Relaxed structures from a DFT study of these cases:
- an O vacancy with added 2 H near the interface of amorphous ZrO2 on amorphous SiO2
- an O vacancy near the interface of amorphous ZrO2 on amorphous SiO2

They can include metastable forms and reference structures, such as a clean host or a free molecule. Learned potentials proposed many of the starting structures, and made any amorphous part.

A periodic cell (H2O149Si35Zr40), relaxed in r2SCAN:
226
Lattice="11 0 0 0 11 0 0 0 24.5741" pbc="T T T"
O 7.051 3.732 0.081
Zr 8.04 7.381 0.083
Si 7.986 2.396 0.184
Zr 3.287 10.805 0.218
O 1.212 3.285 0.55
O 0.753 8.737 0.494
O 7.017 1.293 0.936
Zr 4.319 7.612 0.898
O 9.314 2.822 1.048
O 1.598 0.329 1.246
Zr 10.613 4.674 1.154
O 6.24 8.014 1.194
Zr 10.784 10.406 1.299
O 9.032 8.764 1.356
O 8.72 5.9 1.48
Zr 7.252 10.126 1.462
O 3.966 0.913 1.875
O 3.36 9.274 1.923
O 9.026 0.181 1.992
Zr 2.232 2.167 2.108
O 0.647 5.941 2.292
O 4.17 3.396 2.53
O 3.458 6.718 2.507
Zr 5.672 1.994 2.738
O 5.827 10.821 2.948
O 0.216 1.556 2.965
O 7.393 3.066 2.992
O 0.205 9.193 2.966
Zr 9.27 1.949 3.126
O 9.825 4.189 3.223
Zr 7.878 5.052 3.202
Zr 1.676 7.729 3.23
O 7.522 9.144 3.272
Zr 9.338 8.315 3.38
O 1.623 3.591 3.455
Zr 3.725 10.491 3.539
Zr 3.952 5.082 3.732
O 5.951 5.495 3.703
O 2.581 1.075 3.981
O 8.364 6.694 4.344
O 8.2 0.644 4.374
Zr 0.377 5.083 4.37
O 10.945 7.211 4.44
O 2.73 8.826 4.538
O 5.389 1.74 4.682
O 2.194 6.052 4.667
Zr 6.706 10.112 4.874
Zr 1.143 2.051 5.059
O 10.021 2.393 5.211
O 9.219 9.168 5.294
O 4.701 10.212 5.27
O 3.811 3.875 5.399
O 7.661 4.459 5.517
O 6.159 8.169 5.457
O 0.305 0.198 5.693
O 4.468 6.286 5.663
Zr 6.54 6.226 5.8
O 1.223 3.931 5.9
Zr 9.23 0.393 6.106
O 10.185 5.418 6.07
Zr 4.131 8.392 6.213
Zr 9.851 7.44 6.262
Zr 4.47 2.195 6.424
Zr 9.127 3.708 6.637
Zr 2.758 5.175 6.69
O 7.316 10.72 6.712
O 2.385 1.588 6.754
O 8.454 1.901 7.214
O 8.095 6.905 7.152
O 0.448 8.184 7.253
Zr 0.942 10.251 7.309
O 2.807 9.62 7.479
O 4.89 0.628 7.633
O 3.264 6.994 7.633
O 5.918 2.971 7.689
O 9.852 10.385 7.847
O 5.194 8.755 7.901
O 3.412 3.695 8.073
O 1.203 5.62 8.08
O 5.875 5.758 8.118
Zr 6.814 1.077 8.248
O 0.115 3.092 8.206
O 8.889 4.353 8.562
Zr 1.912 2.225 8.691
O 0.884 0.489 8.887
Zr 1.716 7.513 8.864
Zr 7.765 6.068 9.018
Zr 4.284 10.231 9.137
Zr 5.114 4.023 9.408
Zr 10.889 4.699 9.386
Zr 4.915 7.392 9.401
O 9.72 6.526 9.643
O 6.389 10.608 9.57
O 8.512 1.284 9.73
O 3.349 1.209 9.796
O 3.205 8.502 9.81
O 0.455 9.003 9.825
Zr 10.029 10.87 9.851
O 3.883 5.736 10.128
O 6.911 7.497 10.144
O 5.967 2.254 10.226
O 6.901 4.658 10.322
O 1.434 3.565 10.473
O 1.149 6.317 10.577
Zr 7.964 2.932 10.78
O 8.993 9.296 10.785
Zr 10.437 7.83 11.01
Zr 6.823 9.371 11.048
O 9.857 3.783 11.087
O 3.971 3.633 11.301
O 10.798 0.92 11.374
O 4.414 10.454 11.47
Zr 4.2 1.666 11.632
Zr 2.615 5.131 11.644
O 4.795 7.974 11.869
Zr 0.286 2.67 12.007
H 8.888 6.558 12.241
H 4.569 7.147 12.38
O 7.275 10.801 12.399
O 7.889 2.359 12.631
Si 4.154 9.331 12.588
O 2.36 1.655 12.655
O 0.273 7.61 12.775
O 1.152 4.391 13.103
O 5.458 1.573 13.153
O 3.644 6.066 13.238
O 7.233 8.094 13.209
O 2.686 9.116 13.182
Si 7.012 1.125 13.256
Si 8.343 6.957 13.569
O 5.173 9.64 13.825
O 0.409 2.359 14.111
Si 1.753 1.437 14.162
O 7.686 5.68 14.282
Si 0.05 7.344 14.347
Si 6.248 8.622 14.45
O 1.255 10.928 14.387
O 9.644 4.035 14.49
O 9.445 7.609 14.536
Si 0.299 4.261 14.613
Si 1.976 9.513 14.605
Si 4.376 6.04 14.688
O 7.475 0.893 14.796
O 5.47 7.263 14.842
O 5.034 4.563 14.868
O 0.418 5.9 14.87
O 0.905 8.454 15.136
O 2.835 1.885 15.246
Si 8.416 4.663 15.342
O 7.233 9.35 15.503
O 3.139 9.63 15.696
Si 7.83 10.833 15.936
O 7.226 3.746 15.981
O 3.475 6.277 16.03
O 0.728 3.849 16.139
Si 5.617 3.851 16.217
O 9.407 10.95 16.336
O 4.997 2.385 16.532
O 9.091 5.455 16.575
Si 3.456 1.939 16.743
O 0.461 1.401 17.157
Si 3.443 9.977 17.23
O 7.135 0.203 17.341
Si 0.981 2.941 17.431
O 5.007 9.794 17.438
O 3.214 0.544 17.501
O 5.077 4.764 17.466
Si 4.168 6.119 17.501
Si 10.1 0.646 17.64
O 2.592 2.978 17.634
O 5.232 7.284 17.842
Si 8.946 5.707 18.155
O 2.584 9.009 18.174
Si 6.242 10.294 18.307
O 9.232 1.811 18.393
O 7.594 6.48 18.434
O 3.026 6.361 18.628
O 10.194 6.58 18.675
O 0.246 3.43 18.796
O 6.985 8.955 18.829
O 10.343 10.52 18.779
Si 6.437 7.438 18.903
O 8.787 4.322 18.953
Si 9.732 3.075 19.287
Si 2.641 7.822 19.274
O 5.878 0.182 19.599
O 1.197 7.701 19.919
Si 10.671 7.251 20.061
Si 9.828 10.19 20.285
O 5.972 7.039 20.404
O 3.703 8.31 20.41
O 9.823 8.583 20.439
O 8.336 10.744 20.567
Si 6.909 0.46 20.81
O 9.604 2.803 20.887
O 7.113 2.046 20.957
O 10.506 6.163 21.259
O 10.829 10.922 21.332
Si 4.742 7.497 21.357
Si 8.263 2.801 21.807
O 3.909 6.24 21.924
O 7.728 4.282 22.16
O 6.214 10.911 22.153
O 5.372 8.443 22.529
Si 0.378 0.35 22.785
O 0.949 1.885 22.775
Si 10.676 6.593 22.819
O 1.046 7.517 22.776
O 5.159 4.193 22.923
O 2.545 4.117 22.957
Si 3.836 5.117 23.101
O 1.672 10.298 23.094
O 8.451 2.023 23.232
Si 6.097 9.725 23.214
Si 6.659 4.621 23.342
O 9.426 7.475 23.28
Si 1.942 2.801 23.695
O 6.76 6.165 23.716
Si 1.57 8.707 23.703
O 10.774 5.367 23.881
O 7.5 9.383 23.945
O 10.383 0.061 23.994
O 3.157 8.659 24.045
O 3.104 1.801 24.229
O 3.874 5.913 24.502
O 5.261 10.267 24.515

A periodic cell (H2O149Si35Zr40), relaxed in r2SCAN:
226
Lattice="11 0 0 0 11 0 0 0 24.5741" pbc="T T T"
O 7.012 3.684 0.036
Zr 8.045 7.364 0.099
Si 7.977 2.373 0.174
Zr 3.271 10.784 0.252
O 1.222 3.283 0.536
O 0.742 8.704 0.463
O 7.037 1.256 0.939
Zr 4.31 7.594 0.921
O 9.297 2.79 1.043
Zr 10.594 4.655 1.143
O 6.235 8.01 1.203
O 1.56 0.331 1.267
Zr 10.779 10.342 1.255
O 8.7 5.806 1.378
O 9.016 8.727 1.395
Zr 7.251 10.097 1.5
O 3.949 0.907 1.881
O 3.403 9.286 1.903
O 9.069 0.147 2.047
Zr 2.261 2.199 2.1
O 0.576 5.983 2.23
O 4.216 3.373 2.499
O 3.421 6.691 2.503
Zr 5.68 1.965 2.724
O 0.237 1.746 2.99
O 7.381 3.062 2.954
O 0.229 9.236 2.988
O 5.799 10.819 2.958
Zr 9.256 1.966 3.13
Zr 7.901 5.043 3.132
O 9.801 4.175 3.231
Zr 1.633 7.643 3.28
O 7.502 9.165 3.321
O 1.793 3.722 3.439
Zr 9.38 8.441 3.481
O 5.941 5.515 3.606
Zr 3.663 10.481 3.561
Zr 3.938 5.048 3.711
O 2.568 1.105 3.98
Zr 0.436 5.125 4.304
O 8.331 6.714 4.32
O 8.152 0.67 4.397
O 10.903 7.227 4.467
O 2.737 8.845 4.583
O 5.421 1.743 4.703
O 2.28 6.086 4.748
Zr 6.677 10.185 4.885
Zr 1.08 2.132 4.995
O 9.907 2.372 5.258
O 4.67 10.257 5.295
O 3.859 3.905 5.425
O 9.179 9.213 5.415
O 7.562 4.43 5.48
O 6.18 8.272 5.531
O 0.25 0.253 5.624
Zr 6.583 6.291 5.609
O 4.559 6.341 5.672
O 1.252 3.873 5.979
Zr 9.181 0.447 6.139
O 10.139 5.338 6.058
Zr 9.84 7.367 6.245
Zr 4.166 8.403 6.203
Zr 4.456 2.213 6.385
Zr 9.016 3.727 6.593
Zr 2.687 5.222 6.64
O 2.41 1.582 6.722
O 7.273 10.741 6.789
O 8.046 6.764 7.14
Zr 0.919 10.253 7.166
O 8.398 1.911 7.326
O 0.432 8.206 7.253
O 2.794 9.65 7.472
O 3.231 7.03 7.624
O 4.853 0.594 7.66
O 5.903 2.908 7.729
O 9.922 10.47 7.859
O 5.104 8.796 8.02
O 3.405 3.737 8.098
O 1.147 5.642 8.127
Zr 6.773 1.018 8.323
O 5.769 5.782 8.338
O 0.067 3.033 8.354
Zr 1.896 2.292 8.58
O 8.874 4.331 8.593
O 1.089 0.388 8.838
Zr 1.702 7.532 8.831
Zr 7.742 6.037 9.027
Zr 3.953 10.416 9.065
Zr 5.091 4.029 9.383
Zr 10.853 4.712 9.432
Zr 4.908 7.433 9.456
O 3.397 1.393 9.723
O 6.042 10.491 9.721
O 8.423 1.072 9.815
O 9.647 6.515 9.763
O 3.197 8.571 9.845
Zr 10.197 10.853 9.836
O 0.451 8.999 9.874
O 6.968 7.648 9.984
O 3.788 5.849 10.129
O 5.993 2.235 10.257
O 6.928 4.623 10.362
O 1.418 3.694 10.577
O 1.121 6.39 10.593
Zr 8.032 2.91 10.713
O 9.102 9.345 10.926
O 9.837 3.827 11.144
Zr 10.492 7.776 11.063
Zr 7.045 9.457 11.075
O 10.889 1.054 11.218
O 4.032 3.717 11.259
O 5.142 8.38 11.5
O 3.905 10.655 11.526
Zr 4.264 1.731 11.582
Zr 2.6 5.163 11.584
Zr 0.277 2.718 12.13
H 8.881 6.588 12.263
Si 4.162 9.325 12.386
O 7.101 10.928 12.399
O 2.414 1.955 12.566
O 7.968 2.405 12.617
O 0.262 7.454 12.849
O 2.848 8.686 13.12
O 5.482 1.883 13.229
O 7.253 8.17 13.168
Si 6.994 1.28 13.271
O 3.545 5.889 13.287
O 1.013 4.407 13.351
Si 8.332 7.015 13.569
O 5.112 9.691 13.7
Si 1.891 1.451 14.031
O 0.351 1.887 13.996
H 5.134 3.88 14.059
O 2.08 10.882 14.214
O 7.661 5.724 14.272
Si 6.172 8.679 14.337
Si 0.018 7.492 14.425
Si 2.258 9.334 14.501
Si 4.338 6.096 14.625
O 9.402 7.686 14.566
O 9.688 4.179 14.69
O 5.451 7.264 14.696
O 7.459 0.949 14.792
O 5.065 4.475 14.842
Si 0.297 4.569 14.812
O 0.853 8.731 15.006
O 2.839 2.172 15.125
O 0.44 6.146 15.185
Si 8.38 4.787 15.408
O 7.095 9.389 15.453
O 3.299 9.112 15.719
Si 7.71 10.85 15.925
O 7.25 3.736 15.97
O 3.613 6.189 16.061
O 0.768 3.831 16.171
Si 5.679 3.733 16.309
O 9.268 10.879 16.389
O 5.012 2.294 16.489
Si 3.436 1.879 16.589
O 8.821 5.713 16.642
O 3.188 0.372 17.038
O 0.396 1.333 17.073
Si 3.415 9.796 17.174
O 6.9 0.225 17.266
Si 0.985 2.829 17.415
O 5.102 4.661 17.479
Si 4.366 6.13 17.511
Si 10.067 0.568 17.632
O 2.596 2.776 17.64
O 5.627 7.112 17.681
O 4.889 9.624 17.734
Si 8.991 5.714 18.246
O 2.434 9.035 18.195
Si 6.213 10.261 18.347
O 9.218 1.71 18.432
O 3.29 6.505 18.64
O 10.352 6.46 18.655
O 7.114 8.973 18.738
O 0.284 3.296 18.798
O 8.843 4.213 18.778
O 10.383 10.451 18.754
O 7.822 6.498 18.965
Si 6.578 7.463 18.955
Si 9.755 2.995 19.275
Si 2.67 7.878 19.31
O 5.929 0.132 19.657
O 1.279 7.525 19.953
Si 10.732 7.164 20.067
Si 9.887 10.134 20.276
O 5.858 7.177 20.359
O 9.913 8.525 20.395
O 3.642 8.451 20.475
O 8.393 10.676 20.58
Si 6.987 0.43 20.843
O 7.188 2.02 20.916
O 9.631 2.833 20.881
O 10.49 6.106 21.266
O 10.889 10.894 21.298
Si 4.683 7.591 21.388
Si 8.29 2.805 21.807
O 3.878 6.299 21.918
O 7.73 4.277 22.138
O 6.29 10.938 22.197
O 5.378 8.489 22.544
O 1.032 7.51 22.742
Si 0.404 0.334 22.771
O 0.972 1.869 22.759
O 5.158 4.23 22.845
Si 10.674 6.563 22.824
O 2.558 4.109 22.933
Si 3.83 5.137 23.076
O 1.689 10.279 23.093
O 8.467 2.016 23.22
Si 6.653 4.62 23.319
O 9.425 7.45 23.28
Si 6.115 9.752 23.253
Si 1.954 2.797 23.69
O 6.763 6.158 23.707
Si 1.578 8.68 23.685
O 10.804 5.33 23.852
O 10.38 0.039 23.952
O 3.159 8.625 24.044
O 7.509 9.383 23.978
O 3.106 1.797 24.244
O 3.886 5.902 24.488
O 5.256 10.294 24.524

A periodic cell (H2O149Si35Zr40, charge +1, net moment 1 μB), relaxed in r2SCAN:
226
Lattice="11 0 0 0 11 0 0 0 24.5741" pbc="T T T"
O 7.061 3.671 0.103
Zr 8.068 7.358 0.066
Si 8.026 2.349 0.186
Zr 3.271 10.737 0.245
O 0.755 8.642 0.437
O 1.235 3.264 0.547
O 7.072 1.221 0.927
Zr 4.35 7.572 0.914
O 9.345 2.779 1.055
Zr 10.642 4.649 1.133
O 6.273 7.995 1.236
Zr 10.789 10.272 1.23
O 1.565 0.267 1.285
O 8.749 5.791 1.345
O 9.05 8.69 1.401
Zr 7.289 10.064 1.503
O 3.966 0.835 1.878
O 3.347 9.209 1.94
O 9.111 0.131 2.031
Zr 2.279 2.142 2.091
O 0.631 5.936 2.305
O 4.242 3.308 2.433
O 3.459 6.664 2.503
Zr 5.709 1.909 2.667
O 5.837 10.766 2.927
O 0.284 1.741 3.004
O 7.418 2.983 2.956
Zr 7.88 4.97 3.026
O 0.254 9.122 2.967
Zr 9.307 1.925 3.132
O 9.817 4.163 3.208
Zr 1.711 7.651 3.271
O 7.585 9.16 3.346
O 1.884 3.704 3.425
O 5.93 5.453 3.547
Zr 9.4 8.312 3.465
Zr 3.886 4.954 3.64
Zr 3.688 10.455 3.553
O 2.596 1.068 3.977
O 8.318 6.631 4.192
O 8.225 0.605 4.41
Zr 0.434 5.012 4.355
O 10.93 7.154 4.532
O 2.735 8.796 4.591
O 5.46 1.675 4.651
O 2.252 6.032 4.687
Zr 6.704 10.173 4.875
Zr 1.119 2.119 5.013
O 9.932 2.341 5.265
O 4.697 10.226 5.268
O 3.964 3.914 5.413
O 7.537 4.396 5.432
O 9.297 9.077 5.413
Zr 6.571 6.268 5.485
O 6.21 8.251 5.495
O 0.312 0.218 5.673
O 4.555 6.341 5.694
O 1.352 3.919 5.975
Zr 9.248 0.406 6.148
O 10.161 5.287 6.095
Zr 4.204 8.403 6.235
Zr 4.505 2.173 6.331
Zr 9.887 7.315 6.337
Zr 8.961 3.681 6.565
O 2.491 1.64 6.699
Zr 2.798 5.216 6.665
O 7.343 10.658 6.781
O 8.009 6.701 7.078
Zr 0.958 10.114 7.163
O 8.42 1.851 7.305
O 0.485 8.079 7.34
O 2.894 9.753 7.342
O 4.922 0.57 7.614
O 3.187 7.06 7.616
O 5.963 2.866 7.686
O 9.958 10.395 7.863
O 5.132 8.755 8.038
O 3.437 3.753 8.083
O 1.22 5.531 8.171
Zr 6.816 0.94 8.309
O 0.044 2.952 8.282
O 5.653 5.758 8.443
O 8.82 4.279 8.545
Zr 1.893 2.269 8.551
O 1.182 0.305 8.803
Zr 7.688 6.01 8.996
Zr 1.745 7.364 9.02
Zr 3.933 10.458 9.027
Zr 5.146 3.9 9.318
Zr 10.791 4.644 9.358
Zr 4.866 7.446 9.501
O 9.617 6.51 9.576
O 3.452 1.444 9.68
O 6.027 10.473 9.736
O 8.46 1.016 9.795
O 3.171 8.676 9.782
Zr 10.224 10.788 9.825
O 0.451 8.884 9.908
O 6.937 7.59 10.023
O 6.021 2.184 10.224
O 3.418 6.113 10.19
O 6.937 4.571 10.325
O 1.392 3.602 10.505
Zr 8.016 2.854 10.695
O 0.903 6.217 10.673
O 9.072 9.309 10.848
Zr 10.383 7.707 11.036
O 9.816 3.801 11.08
Zr 7.036 9.437 11.088
O 10.951 1.008 11.171
O 4.043 3.795 11.164
O 5.096 8.41 11.514
O 3.846 10.7 11.536
Zr 4.217 1.767 11.605
Zr 2.469 5.032 11.562
Zr 0.204 2.677 12.102
H 8.854 6.6 12.334
Si 4.175 9.402 12.406
O 7.267 10.854 12.426
O 2.386 2.043 12.57
O 7.998 2.362 12.591
O 0.225 7.637 12.819
O 5.504 1.697 13.101
O 1.02 4.418 13.25
H 3.159 7.114 13.23
O 7.217 8.193 13.202
O 2.896 8.67 13.172
Si 7.043 1.219 13.255
O 3.447 6.161 13.377
Si 8.307 7.067 13.641
O 5.139 9.779 13.688
Si 1.84 1.466 14.012
O 0.299 1.914 13.969
O 1.953 10.873 14.008
O 7.645 5.81 14.378
Si 10.998 7.558 14.4
Si 6.164 8.756 14.382
O 9.643 4.189 14.482
Si 2.227 9.402 14.517
O 9.395 7.768 14.596
Si 0.241 4.583 14.703
O 7.455 0.991 14.802
O 5.014 4.653 14.848
Si 4.368 6.13 14.769
O 5.391 7.389 14.772
O 0.42 6.157 15.04
O 2.776 2.082 15.146
O 0.883 8.72 15.061
Si 8.381 4.731 15.368
O 7.11 9.461 15.478
O 3.289 9.354 15.708
O 7.194 3.774 15.937
Si 7.753 10.913 15.947
O 0.694 3.851 16.062
O 3.486 6.332 16.109
Si 5.586 3.883 16.191
O 9.326 10.955 16.355
O 4.948 2.42 16.459
Si 3.401 1.966 16.629
O 9.081 5.459 16.615
O 0.394 1.413 17.103
O 3.121 0.501 17.219
Si 3.437 9.928 17.209
O 7.04 0.296 17.338
Si 0.934 2.94 17.373
O 5.083 4.776 17.465
Si 10.055 0.653 17.639
O 2.543 2.948 17.59
Si 4.211 6.153 17.566
O 4.964 9.834 17.591
O 5.302 7.307 17.829
Si 8.962 5.719 18.2
O 2.554 9.03 18.201
O 9.201 1.817 18.409
Si 6.24 10.36 18.364
O 7.651 6.546 18.487
O 0.209 3.458 18.728
O 3.089 6.399 18.701
O 10.248 6.56 18.67
O 7.034 9.022 18.814
O 10.328 10.526 18.767
Si 6.482 7.507 18.916
O 8.761 4.331 18.981
Si 9.721 3.085 19.287
Si 2.65 7.859 19.321
O 5.907 0.22 19.673
O 1.205 7.711 19.945
Si 10.683 7.245 20.065
Si 9.844 10.182 20.284
O 5.983 7.104 20.4
O 9.818 8.572 20.42
O 3.7 8.348 20.464
O 8.369 10.755 20.612
Si 6.951 0.483 20.875
O 9.649 2.818 20.89
O 7.157 2.069 20.993
O 10.504 6.141 21.242
O 10.887 10.891 21.305
Si 4.758 7.516 21.38
Si 8.322 2.814 21.831
O 3.957 6.231 21.932
O 7.792 4.289 22.214
O 6.258 10.934 22.218
O 5.407 8.447 22.55
O 1.088 7.466 22.725
Si 0.416 0.31 22.768
O 0.988 1.843 22.776
Si 10.713 6.547 22.804
O 5.198 4.166 22.917
O 2.594 4.073 22.955
Si 3.874 5.091 23.1
O 1.704 10.25 23.093
O 8.513 2.007 23.238
O 9.47 7.436 23.284
Si 6.119 9.726 23.252
Si 6.686 4.592 23.373
Si 1.969 2.77 23.701
Si 1.606 8.643 23.667
O 10.841 5.319 23.849
O 6.756 6.135 23.761
O 10.399 0.003 23.957
O 7.524 9.369 23.977
O 3.182 8.603 24.05
O 3.1 1.76 24.287
O 3.906 5.877 24.507
O 5.258 10.23 24.547

A periodic cell (H2O149Si35Zr40, charge +1, net moment 1 μB), relaxed in r2SCAN:
226
Lattice="11 0 0 0 11 0 0 0 24.5741" pbc="T T T"
O 7.042 3.707 0.107
Zr 8.065 7.375 0.072
Si 8.014 2.388 0.194
Zr 3.28 10.77 0.218
O 1.244 3.287 0.533
O 0.766 8.683 0.45
O 7.053 1.254 0.917
Zr 4.357 7.595 0.894
O 9.333 2.817 1.075
Zr 10.65 4.662 1.131
Zr 10.788 10.324 1.242
O 1.585 0.291 1.264
O 6.276 8.008 1.252
O 8.755 5.817 1.377
O 9.049 8.723 1.383
Zr 7.27 10.084 1.479
O 3.967 0.862 1.87
O 3.331 9.22 1.939
O 9.078 0.154 2.004
Zr 2.255 2.153 2.08
O 0.628 5.957 2.307
O 4.193 3.338 2.473
O 3.465 6.68 2.482
Zr 5.688 1.94 2.686
O 5.833 10.787 2.924
O 0.264 1.635 2.998
O 7.41 3 2.967
Zr 7.874 4.983 3.048
O 0.237 9.149 2.956
Zr 9.302 1.92 3.126
O 9.828 4.178 3.224
Zr 1.717 7.701 3.224
O 7.578 9.17 3.322
O 1.726 3.643 3.426
Zr 9.382 8.307 3.426
Zr 3.706 10.462 3.534
O 5.934 5.458 3.567
Zr 3.904 5.005 3.667
O 2.606 1.076 3.976
O 8.319 6.642 4.212
O 8.225 0.616 4.403
Zr 0.371 5.08 4.361
O 10.944 7.18 4.504
O 2.213 6.034 4.644
O 2.72 8.804 4.571
O 5.431 1.692 4.654
Zr 6.701 10.152 4.869
Zr 1.152 2.057 5.031
O 10.007 2.367 5.225
O 4.697 10.205 5.251
O 3.871 3.875 5.384
O 7.583 4.403 5.434
O 9.285 9.094 5.364
Zr 6.569 6.248 5.539
O 6.186 8.218 5.465
O 0.317 0.194 5.655
O 4.528 6.284 5.657
O 1.244 3.934 5.878
Zr 9.25 0.38 6.132
O 10.15 5.347 6.067
Zr 4.176 8.378 6.224
Zr 9.857 7.359 6.333
Zr 4.474 2.168 6.357
Zr 9.013 3.663 6.571
O 2.434 1.631 6.688
Zr 2.763 5.182 6.669
O 7.345 10.636 6.757
O 8.011 6.745 7.083
O 8.409 1.841 7.245
Zr 0.961 10.093 7.164
O 0.471 8.066 7.328
O 2.895 9.749 7.337
O 3.111 7.043 7.53
O 4.917 0.542 7.589
O 5.939 2.856 7.662
O 9.932 10.336 7.82
O 3.412 3.7 8.028
O 5.121 8.688 8.01
O 1.209 5.496 8.145
O 0.034 2.963 8.157
Zr 6.807 0.933 8.289
O 5.677 5.732 8.368
O 8.822 4.267 8.503
Zr 1.847 2.227 8.615
O 1.104 0.295 8.786
Zr 7.701 5.988 8.992
Zr 1.72 7.328 9.031
Zr 3.983 10.402 9.036
Zr 5.121 3.904 9.309
Zr 10.797 4.595 9.343
Zr 4.869 7.389 9.502
O 3.434 1.372 9.632
O 9.633 6.45 9.565
O 8.448 1.005 9.748
O 3.164 8.612 9.747
O 6.053 10.422 9.685
Zr 10.175 10.71 9.81
O 0.407 8.82 9.908
O 6.932 7.537 10.026
O 3.449 6.015 10.07
O 5.994 2.146 10.17
O 6.926 4.537 10.296
O 1.383 3.517 10.43
Zr 7.965 2.797 10.715
O 0.923 6.194 10.692
O 9.027 9.248 10.816
O 9.816 3.661 11.007
O 4.025 3.725 11.112
Zr 10.349 7.644 11.094
Zr 7.013 9.402 11.113
O 10.915 0.9 11.158
O 3.861 10.636 11.435
O 5.088 8.361 11.478
Zr 4.187 1.72 11.572
Zr 2.526 5.069 11.618
H 9.746 5.377 11.972
Zr 0.244 2.586 12.052
H 9.359 5.94 12.336
O 7.269 10.919 12.322
Si 4.14 9.349 12.364
O 2.365 1.942 12.533
O 7.906 2.41 12.621
O 0.179 7.801 12.862
O 5.439 1.659 13.084
Si 6.986 1.214 13.24
O 0.935 4.359 13.177
O 3.416 5.926 13.187
O 7.256 8.308 13.243
O 2.888 8.707 13.169
O 5.144 9.803 13.595
Si 8.409 7.278 13.758
O 0.288 1.841 13.923
Si 1.84 1.444 14.024
O 2.028 10.878 14.188
O 9.585 4.157 14.449
O 7.748 5.969 14.42
Si 6.067 8.735 14.363
Si 4.264 6.072 14.545
Si 0.041 7.633 14.453
Si 0.181 4.567 14.633
O 5.306 7.341 14.562
Si 2.351 9.368 14.566
O 7.386 0.921 14.771
O 5.029 4.653 14.768
O 9.463 7.973 14.768
O 0.338 6.145 14.941
O 2.746 2.224 15.083
O 1.034 8.664 15.161
Si 8.378 4.772 15.356
O 6.936 9.421 15.544
O 3.452 9.319 15.749
O 7.168 3.837 15.904
O 3.42 6.327 15.922
O 0.646 3.847 15.995
Si 7.59 10.887 15.973
Si 5.552 3.947 16.138
O 4.901 2.493 16.451
O 9.141 10.933 16.454
Si 3.353 2.034 16.569
O 9.127 5.402 16.63
O 3.066 0.532 17.054
O 0.258 1.434 17.072
Si 3.354 9.969 17.233
O 6.77 0.346 17.278
Si 0.846 2.95 17.32
O 5.034 4.87 17.384
Si 4.16 6.249 17.374
O 2.45 2.937 17.57
O 5.265 7.412 17.606
Si 9.944 0.673 17.665
O 4.725 9.892 18.003
O 2.336 9.104 18.137
Si 8.888 5.734 18.185
O 7.56 6.576 18.33
Si 6.144 10.425 18.431
O 9.101 1.836 18.454
O 3.06 6.514 18.53
O 0.11 3.505 18.658
O 10.139 6.597 18.696
Si 6.408 7.571 18.746
O 7.006 9.081 18.721
O 10.28 10.566 18.797
O 8.665 4.375 19.019
Si 2.563 7.913 19.225
Si 9.649 3.132 19.277
O 5.961 0.295 19.753
O 1.166 7.654 19.919
Si 10.635 7.254 20.075
O 5.879 7.163 20.224
Si 9.842 10.209 20.318
O 3.602 8.391 20.391
O 9.818 8.601 20.464
O 8.384 10.781 20.709
O 9.665 2.887 20.892
Si 6.989 0.55 20.95
O 7.187 2.137 21.042
O 10.475 6.152 21.261
Si 4.705 7.577 21.263
O 10.914 10.916 21.311
Si 8.359 2.888 21.856
O 3.959 6.282 21.882
O 7.823 4.359 22.249
O 6.275 0.029 22.297
O 5.395 8.52 22.415
O 1.08 7.493 22.734
Si 0.428 0.344 22.77
O 1 1.877 22.771
Si 10.709 6.572 22.809
O 2.601 4.113 22.936
O 5.202 4.216 22.884
Si 3.877 5.146 23.051
O 1.714 10.283 23.102
Si 6.107 9.738 23.22
O 8.553 2.073 23.26
O 9.47 7.457 23.303
Si 6.679 4.636 23.376
Si 1.988 2.806 23.681
Si 1.606 8.672 23.671
O 6.727 6.177 23.78
O 10.839 5.345 23.864
O 10.413 0.041 23.963
O 3.186 8.63 24.038
O 7.503 9.354 23.955
O 3.118 1.79 24.265
O 3.9 5.924 24.465
O 5.253 10.192 24.549
